DFT results

When Ti3AuN (Pm-3m) (biaxial ε∥ = +3%, (001) plane) is calculated with DFT (LDA) (remark: doubtful), the volume is 13.9 Å³ per atom.
We ran PET-OMat-S (machine-learned potential) on Mn2AlSi (P4/mmm) and found that its volume is 11.9 Å³ per atom.
We ran PET-MAD-S 1.6 (machine-learned potential) on Zn2ZrO4 (Imma) and found that its volume is 11.8 Å³ per atom.
We ran DFT-HSE06 on LuNi3Cu2 (P6/mmm) and found that its volume is 13.6 Å³ per atom.